Task: estimate the DFT-r2SCAN result for Cu3Ge in Pm-3m.
Answer: wavelength of the dip in R(λ) 420 nm and minimum reflectance of the dip 37 %

Q: What does DFT-r2SCAN give for Ca3Au2Al7 in R-3m?
A: The wavelength of the dip in R(λ) is 450 nm and the minimum reflectance of the dip is 57 %.

Task: estimate the DFT-r2SCAN result for Sc3AuN in R-3c.
Answer: wavelength of the dip in R(λ) 650 nm and minimum reflectance of the dip 36 %

Q: What does DFT-r2SCAN give for YbAuCd in Pnma?
A: The wavelength of the dip in R(λ) is 550 nm and the minimum reflectance of the dip is 58 %.

Q: What does DFT-r2SCAN give for Y₃Ru₂Ag in P4/mmm?
A: The wavelength of the dip in R(λ) is 410 nm and the minimum reflectance of the dip is 38 %.

Q: What does DFT-r2SCAN give for YMg₄Ni₂ in P4₂/mnm?
A: The wavelength of the dip in R(λ) is 620 nm and the minimum reflectance of the dip is 59 %.

Q: What does DFT-r2SCAN give for Li₉Ge₄ in Cmcm?
A: The wavelength of the dip in R(λ) is 530 nm and the minimum reflectance of the dip is 26 %.

Q: What does DFT-r2SCAN give for Sr4PdCu3 in Pmm2?
A: The wavelength of the dip in R(λ) is 400 nm and the minimum reflectance of the dip is 40 %.

Q: What does DFT-r2SCAN give for VMoIrSi in F4̄3m?
A: The wavelength of the dip in R(λ) is 470 nm and the minimum reflectance of the dip is 59 %.

Q: What does DFT-r2SCAN give for La₃PdPt₂ in R3̄c?
A: The wavelength of the dip in R(λ) is 500 nm and the minimum reflectance of the dip is 32 %.

Q: What does DFT-r2SCAN give for Sb₃O₇ in Imma?
A: The wavelength of the dip in R(λ) is 690 nm and the minimum reflectance of the dip is 9 %.

Q: What does DFT-r2SCAN give for CaYGa4 in P6/mmm?
A: The wavelength of the dip in R(λ) is 430 nm and the minimum reflectance of the dip is 39 %.